[PBE+D3] trigonal In3GaSe4 [P3m1] (remark: doubtful: it includes the strain energy of another functional's geometry): heat of formation = -0.54 eV per atom
[revTPSS] tetragonal PbAu2Se4 [I4_1/a] (remark: doubtful: it includes the strain energy of another functional's geometry): heat of formation = -0.14 eV per atom
[DFT (PBE)] hexagonal NiCuSn2 [P-6m2]: heat of formation = -0.14 eV per atom
[DFT (PBE)] orthorhombic Pt7FeNi8 [Fmmm]: heat of formation = -0.11 eV per atom
[DFT (PBEsol)] cubic NiCu2 [Fm-3m]: heat of formation = 0.50 eV per atom
[SevenNet-l3i5 (machine-learned potential)] tetragonal InScN2 [P4/mmm]: heat of formation = -0.79 eV per atom
[DFT (r2SCAN)] SnWO5 [Pm] (remark: doubtful: it includes the strain energy of another functional's geometry): heat of formation = -1.94 eV per atom
[PET-OMAD-S (machine-learned potential)] Sn5SbAs6 [Cm]: heat of formation = -0.01 eV per atom
[DFT (PBE)] cubic Dy4MnAl12 [Im-3m]: heat of formation = -0.42 eV per atom
[PET-OMat-S (machine-learned potential)] monoclinic CaMnSSe [Cm]: heat of formation = -1.23 eV per atom
[DFT (PBEsol)] rhombohedral In2GaAlSe6 [R3]: heat of formation = -0.53 eV per atom
[DFT (PBE)] orthorhombic Ba2GeO4 [Pnma] (remark: doubtful: it includes the strain energy of another functional's geometry): heat of formation = -2.41 eV per atom